Computed values

In5Al2PAs6 (Imm2), Sn substituting for In (site 2 of 5), 1 in 10 | r²SCAN+D3(BJ)-ATM | calculated largest Eg near the Fermi energy: 0.564 eV | calculated energy separation between the highest filled and lowest empty states: 0.000 eV
O3-sodium titanium disulfide, neutral Na self-interstitial, 28-atom cell, from the pure elements | DFT (r2SCAN) | E_form: 1.79 eV
scheelite-type BaWO4 (I41/a), Ge substituting for W, 1 in 4 | r²SCAN0 | calculated largest Eg near the Fermi energy: 3.476 eV | calculated energy separation between the highest filled and lowest empty states: 3.155 eV | total spin magnetic moment of the cell: 2 μB | max. atomic spin moment ms: 0.701 μB
RbAuCdS2 (Pcca), (001) surface, 3.5 Å film | DFT-PBEsol | surface energy σ: 0.29 J m-2
W2Si (I4/mcm), Ga dopant on a Si site, 1 in 8 | DFT (r2SCAN) | unit cell dimension a: 5.958 Å | lattice parameter c: 4.907 Å | mean dopant–neighbour distance over the 10 closest atoms: 2.566 Å | atomic volume change ΔΩ/Ω0: 0.728 %
Sc4InBiN2 (P-6m2) | MVS | electronic density of states near the Fermi level (within about 0.4 eV): 0.446 states/eV per atom
MgZnAl4O8 (Amm2) | rigid-ion Morse (force field) | cell volume per atom: 8.5 Å^3/atom
VW2TaS8 (P3m1), neutral W vacancy (site 2 of 2), 36-atom cell | r²SCAN+D3(BJ) (remark: doubtful) | total spin magnetic moment of the cell: 4.107 μB